Calculated properties

1. potassium lithium barium fluoride KLiBaF4 (#63): r²SCAN effective mass of electrons 0.60 m0
2. Sb2O2(Se2O5)(SeO3)2 (Pc): r²SCAN bulk elastic modulus 47 GPa
3. potassium europium copper chloride K2EuCuCl6 (#139): r2SCAN+rVV10 atomic volume 27.3 A^3/atom
4. X2-Er2SiO5 (C2/c): r²SCAN effective mass of electrons 0.52 m0
5. Fr2MnCl6 (Fm-3m): r2SCAN+U+rVV10 number of 3d electrons per manganese atom in filled states 5.0, normalized first moment of the occupied Mn 3d projected density of states about the VBM -3.66 eV, number of 3p electrons per chlorine atom in filled states 5.5, normalized first moment of the occupied Cl 3p projected density of states about the VBM -1.33 eV
6. Mg4PtAu3 (P4/mmm): r²SCAN minimum Mg–Pt interatomic distance 2.74 Å, minimum Mg–Au interatomic distance 2.83 Å
7. Y-Mg-Zn-Ga compound Y2MgZn4Ga3 (#115): r²SCAN atomic volume 18.5 A^3/atom
8. Ca-Co compound CaCo3 (#166): r²SCAN theoretical bandgap 0.00 eV
9. C10H15CaNO9P2 (P-1): r2SCAN+rVV10 CB effective mass mn* within the layers 18 m0, DOS effective mass md* of the conduction band 5.7 m0, 300 K effective density of conduction-band states NC 3.4e+20 cm^-3, energy separation to the next conduction band 0.29 eV, hole mass 23 m0, in-plane effective mass of holes 19 m0
10. platinum vanadium sulfide PtVS2 (#194): r²SCAN plasma energy 3.72 eV, root-mean-square Fermi velocity 5.20 ×10⁵ m/s, figure of merit ρ0λ 20.3 ×10⁻¹⁶ Ω m², lowest plasma frequency ωp 1.56 eV, maximum plasma frequency 4.42 eV, best-axis ρλ 14.8 ×10⁻¹⁶ Ω m²
11. yttrium iridium silicide Y3Ir3Si2 (#62): r²SCAN plasma energy 1.71 eV, root-mean-square Fermi velocity 2.18 ×10⁵ m/s, figure of merit ρ0λ 39.4 ×10⁻¹⁶ Ω m², lowest plasma frequency ωp 1.32 eV, maximum plasma frequency 2.11 eV, best-axis ρλ 28.3 ×10⁻¹⁶ Ω m²
12. rubidium neptunium zirconium sulfide Rb2Np2ZrS6 (#12): r2SCAN+rVV10 minimum Zr–S interatomic distance 2.60 Å, minimum Np–S interatomic distance 2.79 Å, minimum Rb–S interatomic distance 3.30 Å
13. MgV8O20 (Pm): r2SCAN+U+rVV10 avg. Bader charge (Mg) 1.78 e, avg. Bader charge (V) 2.28 e, avg. Bader charge (O) -1.00 e
14. C16H16CaO5S (#36): r2SCAN+rVV10 bulk elastic modulus 13 GPa
15. K3YPu2O9 (P-3m1): r²SCAN hole effective mass mh* in the (001) plane 14 m0, hole effective mass along c 8.5 m0
16. calcium iridium palladium germanide Ca2IrPd3Ge4 (#115): r²SCAN (remark: metallic, and in good metals electrons carry most of the heat) B/G 2.75, compressional wave velocity 4.54 km s⁻¹, S-wave velocity VS 2.25 km s⁻¹, Debye velocity 2.52 km s⁻¹, T_Debye 284 K, lower limit of lattice thermal conductivity 0.72 W/(m·K)
17. La-Sc-Pd compound LaScPd2 (#166): r²SCAN minimum Sc–Pd interatomic distance 2.75 Å, minimum La–Pd interatomic distance 3.18 Å
18. YScRu (I4mm): r²SCAN N(EF) 0.38 per eV per atom
19. potassium zinc phosphide KZnP (#194): r²SCAN valence-band separation Ev1 − Ev2 0.00 eV
20. nickel aluminum silicide Ni2Al2Si (#164): r²SCAN R(450 nm) 45 %, R(550 nm) 46 %, R(633 nm) 45 %, R(650 nm) 45 %
21. tantalum disilicide (#139): r²SCAN principal EFG component Vzz at the Ta site -3.68 ×10²¹ V/m², ηQ(Ta) 0.00, size of the Ta NMR quadrupolar coupling CQ 282 MHz, highest Ta NQR frequency 60.5 MHz, principal EFG component Vzz at the Si site -0.47 ×10²¹ V/m², ηQ(Si) 0.00
22. Sr3MnTi2O9 (P-3m1): HSE06 highest Mn on-site moment magnitude within atom-centered spheres 2.58 μ_B
23. Ti-Cr-Co compound Ti4CrCo3 (#123): r²SCAN volume magnetization μ0M 0.11 T, spin polarization ratio at the Fermi level 63 %
24. C22H24N4O4Zn (#2): r2SCAN+rVV10 shifted to the HSE06 gap refractive index n at 35° from [010] (λ = 589 nm) 1.62, refractive index n for 589 nm light polarised at 12° to the c axis 1.83, principal refractive index at 589 nm (27° from a) 2.17
25. Mo-Cr-Ir compound MoCrIr2 (#123): r²SCAN avg. Bader charge (Mo) 0.89 e, avg. Bader charge (Cr) 0.95 e, avg. Bader charge (Ir) -0.92 e
26. Bi2SbS4I (#12): r2SCAN + spin-orbit coupling VB spin splitting 0.00 meV, linear spin-splitting coefficient for holes 0.00 eV Å, conduction-band spin splitting 0.00 meV, conduction band spin splitting parameter αc 0.00 eV Å
27. niobium vanadium selenide NbVSe4 (#187): r2SCAN+rVV10 ρλ along the worst axis 378 ×10⁻¹⁶ Ω m², transport spin polarisation 9 %
28. USbSe4 (#12): r2SCAN+rVV10 number of 4p electrons per selenium atom in filled states 4.3, normalized first moment of the occupied Se 4p projected density of states about the VBM -2.26 eV
29. Rb2AgInF6 (Fm-3m): r²SCAN average Bader volume per Rb atom 26.5 Å3, average Bader volume per Ag atom 18.4 Å3, average Bader volume per In atom 10.9 Å3, average Bader volume per F atom 15.8 Å3
30. Y-Zn compound Y5Zn (#12): r²SCAN bulk elastic modulus 43 GPa
31. palladium indium selenide Pd3In2Se2 (#166): r²SCAN number of 4p electrons per selenium atom in filled states 4.3, selenium 4p band centre (filled states only, Fermi level at zero) -3.84 eV
32. Rb2VTeSe2 (#12): r2SCAN+rVV10 DOS effective mass md* of the conduction band 2.3 m0, 300 K effective density of conduction-band states NC 8.7e+19 cm^-3, splitting between the lowest CB and the next like-spin CB 0.07 eV, hole mass 5.7 m0, valence band DOS mass 7.5 m0, Nv at 300 K 5.1e+20 cm^-3